Computed values

Compound & Space group & Case & Theory & Remark & Valence band maximum below the vacuum level [eV] & experiment \\
\hline
InGaNAs & P3m1 & (11-20) surface, 7.4 Å film & r2SCAN & - & 4.9 & - \\
moganite (silica) & - & (001)-oriented surface, 3.4 Å film & LDA & - & 8.9 & SiO2 (amorphous): ionisation energy = 9.4 eV \\
Ge$_3$Si(10-10) surface & P6$_3$mc & 3.5 Å film, hydrogen-capped & LDA & - & 5.0 & - \\
rhombohedral germanium telluride(11-20) surface & - & 8.3 Å film & revPBE+SOC & - & 4.4 & - \\
AsSbBrCl$_2$I$_3$ & - & 2D sheet & PBE0@PBE & doubtful & 7.8 & - \\
CdI2-type tin diselenide & - & 2D sheet, 1 layer & PBE+D3(BJ) & - & 6.0 & - \\
HgZnSeTe(11-20) surface & P3m1 & 8.6 Å film & LAK & - & 5.6 & - \\
beta-silicon carbide(110) surface & - & 10.8 Å film, hydrogen-capped & HSE06@PBE & - & 5.7 & - \\
ferroelectric lithium tantalate(11-20) surface & R3c & 10.4 Å film & r2SCAN & - & 7.1 & - \\
monoclinic GaAlO$_3$(100) surface & - & 11.5 Å film & LDA & - & 7.0 & - \\
niningerite (magnesium sulfide) & - & (001)-oriented surface, 10.4 Å film & PBE & - & 5.6 & - \\
hafnium silicate (HfSiO$_4$) & F-43m & (110)-oriented surface, 5.8 Å film & PBE & - & 7.7 & - \\
Bi3SbS2Te4 & Cm & (010) surface, 4.2 Å film & LDA & - & 4.9 & - \\
molybdenum digermanide (MoGe$_2$) & Pnma & (010)-oriented surface, 3.5 Å film & r2SCAN & - & 4.5 & - \\
AgGaSeTe(010) surface & Cc & 4.3 Å film & PBEsol & - & 5.7 & - \\
rock-salt ZnO & Fm-3m & (110) surface, 6.0 Å film & PBEsol & - & 5.3 & ZnO (P63mc): ionisation energy = 7.82 eV (photothreshold) \\